DFT results

## Ba2HfSnO6 [I4/mmm]
G₀W₀@r2SCAN, before the exciton results
calculated band gap by G0W0, before the exciton: 5.94 eV

## cesium dititanate [R$\bar{3}$m, rhombohedral]
G₀W₀@r2SCAN, before the exciton results
calculated band gap by G0W0, before the exciton: 5.76 eV

## AlSeCl [Pnnm, orthorhombic]
G₀W₀@r2SCAN, before the exciton results
calculated band gap by G0W0, before the exciton: 5.81 eV

## sodium lutetium oxide NaLuO$_{2}$ [R$\bar{3}$m, rhombohedral]
G₀W₀@r2SCAN, before the exciton results
calculated band gap by G0W0, before the exciton: 6.45 eV

## lithium barium fluoride [Pm$\bar{3}$m, cubic]
G₀W₀@r2SCAN, before the exciton results
calculated band gap by G0W0, before the exciton: 10.88 eV

## YVO4 [I41/amd]
G₀W₀@r2SCAN, before the exciton results
calculated band gap by G0W0, before the exciton: 5.16 eV

## Cs$_{2}$HBr [P4/mmm, tetragonal]
G₀W₀@r2SCAN, before the exciton results
calculated band gap by G0W0, before the exciton: 5.39 eV

## Sc$_{4}$S$_{6}$O$_{23}$ [P1, triclinic]
G₀W₀@r2SCAN, before the exciton results
calculated band gap by G0W0, before the exciton: 7.47 eV

## Be$_{2}$RbPS [I4mm, tetragonal]
G₀W₀@r2SCAN, before the exciton results
calculated band gap by G0W0, before the exciton: 3.40 eV

## rubidium cadmium bromide [P6$_{3}$/mmc, hexagonal]
G₀W₀@r2SCAN, before the exciton results
calculated band gap by G0W0, before the exciton: 5.08 eV

## calcium peroxide [Pa$\bar{3}$, cubic]
G₀W₀@r2SCAN, before the exciton results
calculated band gap by G0W0, before the exciton: 7.03 eV

## cesium strontium chloride Cs$_{3}$Sr$_{2}$Cl$_{7}$ [I4/mmm, tetragonal]
G₀W₀@r2SCAN, before the exciton results
calculated band gap by G0W0, before the exciton: 8.15 eV